Simulation summary

According to r2SCAN, Cu (fcc) sigma-9 (221)[11̄0] symmetric tilt boundary containing Al (solute at the most compressed Cu site of the GB, 1 atom per 0.77 nm²) (remark: this method missed its lab check) has an E_seg relative to a substitutional site in bulk Cu (negative if bound) of 0.08 eV.
According to r2SCAN, tin at the coincidence-lattice interface of copper (111) with the oxygen-terminated (0001) face of α-phase Al₂O₃ (solute coverage 1 atom per 0.72 nm², 13:4 coincidence cell, 13.9° rotation, Al₂O₃ strained -4.2% and -4.2%) (remark: not checked against measurements; an idealized interface, with no sites tried inside the Al2O3; the host has moments that may be an artifact) has a lowest segregation energy, referenced to a substitutional site in bulk Cu (negative values favour segregation) of -1.74 eV.